crystal & symmetry & case & functional & remark & result \\
\hline
Na2LiCa6N3Se3 & C2/m & - & DFT (LDA) & doubtful: it includes the strain energy of another functional's geometry & heat of formation -1.3 eV/atom \\
SrHfO3 & R-3c & - & HSE06+BSE & - & ground-state direct-exciton binding energy 0.571 eV; refractive index at 589 nm including excitonic effects 2.067 \\
C$_{10}$H$_{12}$As$_2$O$_4$ & P$\bar{1}$, no. 2 & - & rVV10 & - & lowest ω$_{opt}$(Γ) (< 0 if imaginary) 50.46 cm-1 \\
Ba$_4$SnF$_{10}$ & I4/m, no. 87 & - & PET-MAD-S 1.6 (machine-learned potential) & - & average volume per atom 19 Å³/atom \\
Mo$_4$Al & I4/m, no. 87 & - & DFT (r2SCAN) & - & average volume per atom 15 Å³/atom \\
YWO4 & Cmmm & +3% biaxial strain in the (010) plane, other dimensions held & DFT (r2SCAN) & - & average nearest-neighbor distance 2.034 Å; shortest W–neighbor distance in the first coordination shell 1.921 Å; maximum first-shell bond length around tungsten 2.081 Å \\
Mg$_3$YTe$_4$ & Cmmm, no. 65 & +2% biaxial strain in the (001) plane & WC & - & N(E) within ~0.2 eV of E$_F$ 0.377 states/eV per atom \\
RbYIn$_2$Cl$_6$ & R3, no. 146 & - & DFT (PBEsol) & - & average volume per atom 33 Å³/atom \\